crystal & symmetry & case & theory & remark & result \\
\hline
Rb₂LiAgBr₂Cl₂ & Pmm2 & - & DFT (PBEsol) & - & mean atomic volume 29.1 Å^3/atom \\
C₈H₅ClN₄ & P1̄ & under biaxial strain of +1% in the (001) plane, other dimensions fixed & r2SCAN+D3(BJ) & - & strain energy 0.194 meV atom⁻¹; average in-plane stress (tensile positive) 0.286 GPa \\
WRh2Al & P4/mmm & +2% biaxial strain in the (100) plane & PET-OMat-S (machine-learned potential) & - & strain energy 16.49 meV atom⁻¹; average in-plane stress (tensile positive) 8.964 GPa \\
AlGa₃S₄Cl₄ & Cm & - & r2SCAN meta-GGA & - & calculated min. direct gap 3.823 eV \\
Ir₈Ni & I4/mmm & - & DFT (PBEsol) & - & lowest zone-center optical phonon frequency (negative if imaginary) 114.1 1/cm \\
TiTa₃Si₂C₆ & P3m1 & - & r2SCAN meta-GGA & - & ρ 7.809 g/cc; ⟨d_NN⟩ 1.981 angstrom; lattice parameter along the a axis 3.278 angstrom; lattice constant c 16.43 angstrom; ⟨d⟩ from the Ta site to its 4 NNs 2.067 angstrom \\
In₂Al₃As₄Sb & Imm2 & - & DFT (PBEsol) & - & aggregate shear-wave velocity V_S 2.605 km/s; θ_D from elastic constants 291.1 K \\
Co5NiSe8 & F-43m & on the lattice of Co5NiS8 & PBEsol+DMFT & - & calculated VBM–CBM gap 0.00 eV \\
Zn₈SSe₇ & P3m1 & - & r2SCAN meta-GGA & - & hole eff. mass (directional harmonic avg.) 0.367 m₀ \\
Cs4KCuO2Te & P4/mmm & - & LAK & - & mean atomic volume 37.2 Å^3/atom \\
GaAlBSb₃ & Cm & P1-ordered, unlike-pair fraction 57% & DFT (PBEsol) & - & mean atomic volume 24.8 Å^3/atom \\
Pb₆SnO₈ & Fm3̄m & - & HSE06 hybrid DFT & - & mean atomic volume 18.0 Å^3/atom \\
Al₂Co₅Ni & I4/mmm & - & DFT (PBEsol) & - & magnetic moment 0.82 μB per atom \\
Cd₂PbSiAs₄ & I4̄2m & - & r2SCAN meta-GGA & - & mean atomic volume 26.9 Å^3/atom \\
SrAl₂P₂ & P6₃/mmc & - & r2SCAN meta-GGA & - & calculated VBM–CBM gap 0.38 eV \\
AuCd₄ & I4/mmm & - & HSE06 hybrid DFT & doubtful: it relaxed to a cell whose proportions differ from the given one's by over 8% & mean atomic volume 21.0 Å^3/atom \\
LaAu2CdGa2 & P-3m1 & +3% uniaxial strain along [0001], other dimensions held & MACE-MPA-0 (machine-learned potential) & - & strain energy 5.249 meV atom⁻¹; uniaxial stress (tension positive) 2.444 GPa \\
LaPd₄Ga & Cmmm & - & DFT (PBEsol) & - & θ_D from elastic constants 287.5 K \\
Cu₆SnMoS₈ & F4̄3m & - & DFT (PBEsol) & - & mean atomic volume 19.2 Å^3/atom \\
CdH₂ & Pbcn & - & r2SCAN meta-GGA & - & θ_D from elastic constants 274.9 K \\
SnPbGe₃Si & Cm & Cm-ordered, unlike-pair fraction 57% & SevenNet-0 (machine-learned potential) & - & energy measured from that of the Cm ordering with an unlike-pair fraction of 71% 9.200 meV atom⁻¹ \\
TiNb₂ & P6₃/mmc & - & DFT (PBEsol) & - & mean atomic volume 18.0 Å^3/atom \\
Lu₄Si₃GeO₁₄ & R3̄m & - & B1WC & - & threshold energy for strong absorption (10 per micrometer) 7.242 eV; reflectance at 589 nm 9.974 %; refractive index at 589 nm 1.923; Im(ñ) at 589 nm 0.000; refractive index at 193 nm 2.279; Im(ñ) at 193 nm 0.001 \\
Na₃Eu₃Sb₂Bi & P6̄2m & - & HSE06 hybrid DFT & - & m_e* 0.14 m₀ \\
TaTi₃C₂Ge₂ & Pmm2 & - & PET-OMAD-S (machine-learned potential) & - & mean atomic volume 13.9 Å^3/atom \\
In₈P₄As₃Sb & P3m1 & - & r2SCAN meta-GGA & - & formation enthalpy -0.33 eV per atom \\
Cr₂S₃Se & P3m1 & - & vdW-DF-cx & doubtful: it includes the strain energy of another functional's geometry & formation enthalpy -0.76 eV per atom \\
V2MoO8 & C2 & - & r2SCAN meta-GGA & doubtful: a label or description may not fit the structure that was computed & energy relative to the ordered Cmm2 structure 2.975 meV atom⁻¹ \\
Ir₈Ni₃ & C2/m & - & DFT-LDA & - & N(E) within ~0.4 eV of E_F 1.204 states/eV per atom \\
RbKCu₂C₄ & P4̄m2 & at 4 GPa & r2SCAN meta-GGA & - & hole eff. mass (directional harmonic avg.) 3.267 m₀ \\
CoNiCu3 & Imm2 & - & PBEsol+DMFT & - & largest paramagnetic-state d-shell local moment at long times 1.248 μB; max. instantaneous d moment 1.692 μB; mass enhancement m*/m 3.527 \\
WPt4Ag3 & I4/mmm & - & EAM (force field) & - & elastic stiffness constant C44 57.12 GPa; Poisson's ratio from the Hill-averaged bulk and shear moduli 0.385; longitudinal acoustic velocity (polycrystalline average) 3.645 km/s; aggregate shear-wave velocity V_S 1.577 km/s; θ_D from elastic constants 211.6 K \\